Calculated properties

Pb3CdSe4 (R-3m) | DFT-PBEsol | effective mass of electrons: 0.12 m0
Ca4NiSe5 (R-3m) | DFT-r2SCAN | V/N: 24.0 Å^3/atom
Zr8Rh (I4/mmm) | MACE-MPA-0 (machine-learned potential) (remark: without LO-TO splitting) | highest Γ-point phonon frequency: 149 1/cm
La2YIn3S6 (C2/m), (010) biaxial strain, ε = +2.25% | DFT-HSE06 | computed band-gap energy: 2.06 eV
Li2HgSiS2Se2 (Fmm2) | r2SCAN+D3(BJ) | E_f: -0.95 eV per atom
In4ZrTe4 (P-1) | DFT-r2SCAN | lowest optical-branch frequency at the BZ center (negative for an imaginary mode): 25.22 1/cm
LaRuSbO6 (P312) | vdW-DF-cx (remark: doubtful: the gap is so narrow that the bands may be crossed or inverted) | computed band-gap energy: 0.07 eV
TiNiAl4 (P-1) | SevenNet-0 (machine-learned potential) | vt (polycrystal): 2.563 km/s | elastic-constant Debye temperature TD: 348.3 K
TaNbS4 (Cm) | r2SCAN+D3(BJ) | mass per unit volume: 5.729 g/cm3 | mean nearest-neighbour (NN) spacing: 2.456 Å | cell length a: 11.53 Å | cell length b: 13.31 Å | c-axis length: 7.187 Å | cell angle beta (conventional cell): 122.3 degrees
WCo5 (Cmmm), (001) in-plane biaxial strain of +2.4%, no out-of-plane cell relaxation | DFT-PBEsol | density of states within about 0.2 eV of the Fermi energy: 1.242 states/eV per atom | spin polarisation near the Fermi level: -36.60 % | max. atomic spin moment ms: 1.243 Bohr magnetons | strain energy per atom: 19.68 meV atom⁻¹ | mean in-plane stress (negative in compression): 11.62 GPa
Cd3Hg2ZnTe6 (Cm), (001) in-plane biaxial strain of +3%, no out-of-plane cell relaxation | DFT-HSE06 | computed minimum direct band gap: 0.716 eV
Sn5Ge3O8 (I4mm), using the Pb5Ge3O8 cell parameters | DFT (LDA) | computed minimum direct band gap: 1.285 eV
CrB3 (R-3m) | DFT-HSE06 (remark: doubtful: it includes the strain energy of another functional's geometry) | E_f: 0.02 eV per atom
Cs2InH5 (P4/mmm) | vdW-DF2 | V/N: 23.6 Å^3/atom
Y4HfRh5 (P4/mmm), under uniaxial strain of +1% in the [001] direction | DFT-r2SCAN | V/N: 19.5 Å^3/atom
GaAlNAs (Pmm2) | LDA (VWN) | density of states within about 0.2 eV of the Fermi energy: 0.159 states/eV per atom | Fermi velocity averaged over the Fermi surface: 3.493 10⁵ m/s
InAl5P2As4 (P3m1), -0.5% biaxial strain in the (0001) plane | DFT-HSE06 | strong-absorption edge at α = 10 × 10⁴ cm⁻¹: 3.409 eV | reflectivity R(λ = 589 nm): 25.32 % | RI at 589 nm: 3.026 | imaginary refractive index (589 nm): 0.004 | RI at 193 nm: 1.967 | imaginary refractive index (193 nm): 2.803
PbMg2S3 (P3m1) | DFT-r2SCAN | effective mass of electrons: 0.74 m0
CuIr7 (Fm-3m) | SevenNet-0 (machine-learned potential) | bulk modulus K: 297 GPa
Si2C3 (Imma) | r2SCAN+D3(BJ)-ATM | computed band-gap energy: 0.00 eV
Mg2VO3 (Immm), under uniaxial strain of -1% in the [010] direction | DFT-r2SCAN | V/N: 9.4 Å^3/atom
KAuSe (Cmcm) | MS2 (remark: doubtful: it includes the strain energy of another functional's geometry) | E_f: -0.68 eV per atom
Pb3HgSSe3 (Pm) | DFT-HSE06 | mean distance d_avg of the 4 nearest atoms from the Pb site: 2.955 Å
Ag2MoBr6 (R-3), under uniaxial strain of +1% in the [11-20] direction | DFT (LDA) | computed band-gap energy: 0.00 eV